DFT results

[HSE06] In3Al2P3As2 (R3m), -1.2% biaxial strain in the (0001) plane: theoretical smallest valence-to-conduction band gap at the same k-point = 1.531 eV
[DD-PBE0] C4H10S (P1): theoretical E_gap = 7.19 eV
[r2SCAN] TaPt3 (Pm-3m): D(E) averaged from about 0.2 eV below to about 0.2 eV above EF = 1.220 states/eV per atom, ⟨vF⟩ = 2.623 10⁵ m/s, polycrystalline shear modulus in the Voigt-Reuss-Hill approximation = 72.30 GPa, isotropic Young's modulus in the Voigt–Reuss–Hill (VRH) scheme = 199.9 GPa, elastic constant C11 = 388.1 GPa, elastic constant C12 = 231.7 GPa
[PBEsol] Ge2Si (I4/mcm): volume = 17.4 Å³ per atom
[SevenNet-l3i5 (machine-learned potential)] Ca3Sc3Sn2TaO14 (P321): volume = 14.4 Å³ per atom
[PBEsol] OsPt4Ni3 (I4/mmm) (remark: without LO-TO splitting): highest optical phonon frequency at Γ = 242 cm⁻¹
[r2SCAN] AlPd2Cu (P4/mmm): elastic constant C13 = 150.3 GPa, elastic constant C33 = 216.9 GPa, elastic constant C44 = 103.0 GPa, Voigt-Reuss-Hill Poisson ratio ν_VRH = 0.315, longitudinal sound speed in the polycrystalline material = 5.443 km s⁻¹, transverse elastic wave velocity in the polycrystal = 2.827 km s⁻¹
[PET-OMat-S (machine-learned potential)] Al8P5Bi3 (Amm2): minimum optical phonon frequency ω_min at the Γ point (imaginary modes negative) = 32.66 cm⁻¹
[HSE06] LaTaN2O (Fmmm), started as C2/m: mass per unit volume = 9.299 g/cm³, nearest-neighbor distance averaged over all atoms = 2.140 Å, cell parameter a = 7.886 Å, lattice parameter b = 7.999 Å, c = 8.241 Å, minimum Ta–neighbor distance d_min = 2.032 Å
[HSE06] FePt4Zn (P4/mmm) (remark: doubtful: it includes the strain energy of another functional's geometry): ΔHf = -0.47 eV per atom
[GFN1-xTB (tight binding)] B1 indium mononitride, -0.8% biaxial strain in the (001) plane: strain energy Es = 1.688 meV per atom, mean biaxial stress (tension positive) = -2.629 GPa
[PBEsol] La3Cu4Sn4 (I-43m): cell parameter a = 7.924 Å, mass per unit volume = 7.648 g/cm³, nearest-neighbor distance averaged over all atoms = 2.734 Å